DFT results

rutile titania(001) slab [P42/mnm, tetragonal], 7.4 Å film | DFT-PBE | conduction band minimum below the vacuum level 4.15 eV [measured: TiO2 (rutile, P42/mnm): electron affinity 4 eV (single crystal, derived from Au barrier height, assuming effective mass 9 m0, Au Schottky barrier)]
HfSe3TeZr [Pm, monoclinic], In_Zr, 1 in 4 | PBE+D3(BJ) (remark: doubtful) | mean density of states in a window of roughly ±0.4 eV centred on EF 0.199 states/eV per atom